[r²SCAN] WSb2O6 [P-1]: C45 = 1.0 GPa, C46 = -2.5 GPa, C56 = -2.8 GPa
[HSE] Cs2Ac2NpSe6 [C2/m, No. 12]: calculated smallest direct band-gap energy E_g,dir = 2.49 eV